EuSrZr2O6 in Cmmm
functional: PBE+U
cell length a: 8.224 Å
cell parameter along the b axis: 8.230 Å
cell length c: 4.209 Å

ScGe2SbTe5 in No. 156
functional: rev-vdW-DF2
calculated lowest direct bandgap: 0.415 eV